DFT results

* ferroelectric t-PbZr0.5Ti0.5O3(001) (P4mm) between (001)-oriented platinum plates with no voltage across them, 17 cation planes thick, ending in PbO, ordered alloy, fcc Pt strained to fit the film, abrupt single-domain model: RPBE on r2SCAN+rVV10 geometries (remark: the same calculation in r2SCAN+rVV10 missed its lab check; includes any change in the interface's bonding) n-type SBH difference between polarization states (away from minus toward the electrode) 0.46 eV
* otherwise H-passivated Si(001)-(2×1) surface, band of the Si-H stretch of SiH2 bonded to two Si (the lower in wavenumber of 2 such; one mode per cell) at the reacting site before the step Cl* + H* → HCl(g) (with one atom from each of two neighbouring top atoms that aren't dimerised (SiH-Cl and SiH-H); each site atom also has an outer H), computational cell 2.4 nm² in area: r2SCAN+rVV10 harm. freq. 2165 cm⁻¹, Morse-estimated fundamental ν01 2086 cm⁻¹, harmonic wavenumber after deuteration (H → D) 1553 cm⁻¹
* amorphous In-Zn oxide (In:Zn = 1:3), Zn atom (bonded to 4 O; to 5 O without the defect; 2.49 Å from the defect) at an O vacancy (charge +2; the missing O was bonded to 2 In and 2 Zn; nearest metals In at 2.2 Å, Zn at 2.5 Å, Zn at 2.5 Å, In at 2.7 Å and In at 3.2 Å): LAK on r2SCAN geometries (remark: such values missed their lab check; a learned potential made the glass) C_Q(⁶⁷Zn) 58.4 MHz
* CH3CH(CH2)NC(CH3)NCH(CH3)CH3 adsorbed on the Al/Ni termination of NiAl(110): rev-vdW-DF2 (remark: this method missed its lab check) E_form (ref. CH4(g), NH3(g), H2(g)) 6.12 eV
* amorphous In-Ga-Zn oxide (In:Ga:Zn = 3:1:2), O atom (bonded to 2 In and 2 Zn at 1.93 to 2.14 Å), defect-free, quenched sample 5: LAK on r2SCAN geometries (remark: such values missed their lab check; a learned potential made the glass) C_Q(¹⁷O) 2.03 MHz
* CH2C(OH)CHCO adsorbed on Pt(111): optB88-vdW//rev-vdW-DF2 (remark: the same calculation in rev-vdW-DF2 missed its lab check on binding energies) ΔG_ads (harmonic approximation, 200 °C, 10 Pa) -1.30 eV, ΔG_ads (harmonic approximation, 300 °C, 10 Pa) -0.99 eV, ΔG_ads (harmonic approximation, 400 °C, 10 Pa) -0.68 eV
* Si(ads) on the Fe2P-type Pd2Si(10-11) surface (Pd termination), unreconstructed surface, lowest-energy termination: r2SCAN + transition-state theory with r2SCAN vibrations (remark: this method missed its lab check on pure metals' adatoms; the vibrations may not be converged with the k-points; the crystal distorts easily, so it may depend on the cell; may be far off, as the crystal is nearly unstable; the path runs obliquely to this direction) log10 of the defect diffusivity along [010] in cm²/s at 300 °C -8.3, log10 of the surface mass-transport diffusivity δD (cm³/s) at 100 °C along [010], stoichiometric crystal -30.8, log10 of the surface mass-transport diffusivity δD (cm³/s) at 300 °C along [010], stoichiometric crystal -23.7, log10 of the surface mass-transport diffusivity δD (cm³/s) at 400 °C along [010], stoichiometric crystal -21.8
* the gas-phase reaction GaCl3(thf) → GaCl3 + THF, thf: tetrahydrofuran: a collision-limit estimate on r2SCAN-D4//PBE0-D3(BJ) (remark: not checked against measurements) upper bound on log10(k∞/s⁻¹) at 200 °C 5.4, upper bound on log10(k∞/s⁻¹) at 300 °C 7.7, upper bound on log10(k∞/s⁻¹) at 400 °C 9.2
* w-Al0.833Zn0.083Ti0.083N with a 180° domain wall on (10-10), zigzag IDB*, single disorder realization, 216 sites: PBEsol on r2SCAN+rVV10 geometries (remark: not checked against measurements) wall energy 224 mJ/m², mean areal energy barrier for flat-wall motion over one step 361 mJ/m²
* Pca2₁ ZrO2, coherent (nucleation-free) switching through Pbcm, oxygen shifting across the cation planes, (001) film, +3% biaxial strain: r²SCAN (remark: the same calculation in r2SCAN+rVV10 missed its lab check; real films switch at far lower fields) forward-switching intrinsic Ec, from the steepest gradient of the energy–polarization path 14.7 MV/cm, homogeneous-switching coercive field from the path's steepest slope, backward 14.8 MV/cm
* F-doped silicon oxide (SiOF) with 7 at.% F (amorphous Si36F8O68 model), reaction Si-F + HF → Si-F + HF of one molecule with one Si-F bond, for a single 1.58 Å bond judged typical, the attacked silicon binding fluorine at 1.58 Å and three oxygen atoms at 1.60, 1.60 and 1.61 Å, the leaving fluorine binding 1 Si: PBE0-D3(BJ) on r2SCAN+rVV10 geometries (remark: barely checked against measurements; the glass is a bond-switching model; probably about 0.2 eV too low, to judge by coupled cluster on molecules) reaction barrier measured from the free molecule and the empty glass 1.32 eV, activation barrier ΔE‡ referenced to the molecule's most stable precursor state at the bond 1.58 eV
* amorphous In2O3, O atom (neighbours In at 2.07 Å (which has 5 O), In at 2.10 Å (5 O), In at 2.15 Å (7 O), In at 2.31 Å (5 O); 2.66 Å from the defect) at interstitial H (charge -1; as H on metal; nearest metals In at 1.9 Å, In at 2.0 Å, In at 2.8 Å, In at 2.8 Å and In at 3.1 Å): r²SCAN (remark: not checked against measurements; a learned potential made the glass; usually not the lowest form at this charge; includes a lasting rearrangement of the glass; without the cell's charged background, about 0.2 eV higher per unit of positive charge; with the core hole its sign may differ) initial-state oxygen 1s core-electron binding energy minus its mean value in the film without defects -0.18 eV, defect-induced initial-state shift in the O 1s binding energy of the same atom -0.57 eV
* the gas-phase ligand exchange Ti(N(CH3)2)4 + AlCl3 → Ti(N(CH3)2)3Cl + Al(N(CH3)2)Cl2: collision theory for hard spheres 5 Å across (remark: not checked against measurements; no saddle was found, and the real rate may be far lower) decadic logarithm of an upper limit on the reaction rate constant in cm³ per molecule per second at 100 °C in the high-pressure limit -9.6, decadic logarithm of an upper limit on the reaction rate constant in cm³ per molecule per second at 200 °C in the high-pressure limit -9.6, decadic logarithm of an upper limit on the reaction rate constant in cm³ per molecule per second at 300 °C in the high-pressure limit -9.5, decadic logarithm of an upper limit on the reaction rate constant in cm³ per molecule per second at 400 °C in the high-pressure limit -9.5
* initially clean bixbyite Y2O3(111) with 3.1 O atoms per nm² each replaced by 2 Cl, periodic surface cell, 1.94 nm² in area: r2SCAN+rVV10 (remark: a rebuilt layer, which a real surface needn't reach) E_vac(modified) − E_vac(unmodified), each relative to the potential deep in the slab 1.49 eV
* m-hafnium oxide, Lu substituting for Hf, net magnetization 2 μB (q = +1), 1 μB (q = 0): HISS (remark: the same atoms are lower as another defect; the host itself traps this carrier about as well; this method missed its lab check) E(+/0) - E_VBM 0.78 eV, E_CBM - E(+/0) 5.80 eV
* pristine surface of amorphous InGaZnO4, F atom (bonded to Ga of the surface; F-surface Ga 1.75 Å) of reacted NF3 (split into NO (with O from the slab, on O), F (on In and Zn) and 2 × F (on Ga)), θ = 0.86 nm⁻²: r2SCAN ΔSCF on r2SCAN+rVV10 geometries (remark: not checked against measurements; one small patch, and a learned potential made the glass; other products may be lower) F 1s core-level shift (CLS) from the line of F bound to N in gas-phase NF3 -4.83 eV, F 1s binding-energy shift excluding final-state relaxation, relative to F bound to N in gaseous NF3 -3.27 eV, F 1s core-level shift minus its initial-state part, relative to F bonded to N in gas-phase NF3 -1.56 eV
* a-Ta2O5 with an OH site density of 4.7 sites/nm², H2O adsorbed on a full inhibitor layer of acetylacetone (enol) (bound by Hacac + OH* → C5H7O2* + H2O; 3.1 per nm²), 1.27 nm² of surface per supercell: r2SCAN+rVV10 (remark: one patch of a glass that a learned potential made; the slab has a lower form) minimum interatomic distance between H of the adsorbed molecule and O of the substrate surface 1.96 Å, sum of the Bader net atomic charges over the adsorbed molecule -0.02 e
* polar orthorhombic (Pca21) Hf0.5Zr0.5O2 with Cr on 6.25% of the cation sites and compensating vacancies on 1.56% of the O sites, stress-free, one quasi-random Hf15Zr15Cr2O63 cell, single domain, axis 1 the long one and 3 along the polarization as counted from fluorite: LDA (remark: not checked against measurements) piezoelectric stress coefficient e33 -1.65 C m⁻², piezoelectric stress coefficient e31 -0.92 C m⁻², piezoelectric stress coefficient e32 -1.29 C m⁻², piezoelectric stress coefficient e15 -0.08 C m⁻², piezoelectric stress coefficient e24 0.69 C m⁻²
* reaction 5/6 [Al(N(CH3)2)3]2(g) + 1/2 [CoCl2]2(g) → CoAl(s) + 2/3 AlCl3(g) + 5 CH3NCH2(g) + 5/2 H2(g): RPBE//rev-vdW-DF2 (remark: this method missed its lab check, putting depositions too far uphill) ΔE_rxn (electronic) 3.10 eV, Gibbs free energy change at 200 °C for gaseous reactants and products each at 1 bar -2.75 eV, Gibbs free energy change at 300 °C for gaseous reactants and products each at 1 bar -3.78 eV, Gibbs free energy change at 400 °C for gaseous reactants and products each at 1 bar -4.80 eV
* amorphous InGaZnO4 capped with amorphous SiO2 (model no. 2), Zn atom (bonded to 3 O at 1.94 to 2.08 Å and 1 N at 2.07 Å; bonded to the added N; 1.4 Å into the amorphous InGaZnO4 from the interface) at N on O's site with added H (charge +4; spin moment 2 μB; 2.6 Å into the amorphous InGaZnO4 from the interface) in a stack: HSE06 (remark: one small model of the interface; includes a wider rearrangement of the stack) ground-state IAO charge of Zn 1.52 e
* gaseous GaMe2(SiCl3), name: dimethyl(trichlorosilyl)gallium: ωB97M-V without VV10//ωB97X-D3(BJ) (remark: not checked against measurements) average static electronic dipole polarizability 18.4 Å³
* adsorbed atomic O on (111)-oriented iridium precovered with 1.2 × 10¹⁴ EtCp ligands/cm², slab area 1.61 × 10⁻¹⁴ cm² per cell: rev-vdW-DF2 (remark: this method missed its lab check on clean surfaces; the clean surface's cell may differ in width) weakening of adsorption relative to the clean surface (positive if weaker) 0.02 eV
* freestanding Hf0.5Zr0.5O2 membrane with (010) faces and 6 cation layers, derived from the monoclinic P21/c polymorph, Hf/Zr alternating plane by plane, coverage of 1 added O (as peroxide) per 27 Å² on each face: r2SCAN+rVV10 (remark: not checked against measurements) surface energy per unit area (mean of both faces, relative to the crystal and free O2 at 0 K) 1.6 J m⁻², energy measured from the monoclinic (P21/c) bulk and a reservoir of free O2 at 0 K 437.6 meV per cation, oxygen adsorption energy E_ads per adatom in the peroxo configuration, with respect to the clean film and O2 (exothermic if negative) -0.173 eV, magnitude of the vacuum potential step across the slab 0.01 eV, shift in bulk-based ionization potential from the bare-slab value (averaged over both surfaces) -0.04 eV
* pristine Mo(110) compared with an amorphous Si3N4 surface carrying 4.3 NH2 and 4.3 NH groups per nm², initial uptake of Mo(C6H6)2 after the inhibitor bis(dimethylamino)dimethylsilane (100 Pa; a full layer wherever it stays), precursor partial pressure 10 Pa: transition-state theory on r2SCAN+rVV10 (no better than guessing on published processes) (remark: this method missed its lab check on sticking probabilities; first steps on ideal surfaces, not a film's selectivity; one patch of a glass that a learned potential made; the limits are for a further step that takes 1 s or no time; the slab has a lower form; this approach missed its lab check on selectivity; uptake on Mo(110) may be too high; uptake on Si3N4 may be too low) lower bound on the uptake rate on Mo(110) relative to that on Si3N4 at 150 °C, as log10 0.4, lower bound on the uptake rate on Mo(110) relative to that on Si3N4 at 250 °C, as log10 0.4, lower bound on the uptake rate on Mo(110) relative to that on Si3N4 at 350 °C, as log10 0.4, upper limit of log10(R_Mo(110)/R_Si3N4) for uptake at 150 °C 4.1, upper limit of log10(R_Mo(110)/R_Si3N4) for uptake at 250 °C 3.2, upper limit of log10(R_Mo(110)/R_Si3N4) for uptake at 350 °C 2.6